First-principles data

Q: What does r2SCAN+rVV10 give for Ag2 Cd1 S3 Se1 Sn1 (Cm) (remark: without LO-TO splitting)?
A: The maximum zone-center phonon frequency (no LO-TO splitting) is 337 cm^-1.

Q: What does r2SCAN+D4 give for Cd1 Sb4 Te7 (P-3m1)?
A: The shear modulus G is 17 GPa and the Young's modulus is 43 GPa.

Task: estimate the r²SCAN result for the ordered Ti2Ga2.5Al0.5 (310) surface (P4/m).
Answer: surface energy γ 1.70 J/m²

Q: What does HSE06+D3 give for α-germanium selenide (Pnma)?
A: The magnetic moment per atom is 0.00 μB per atom.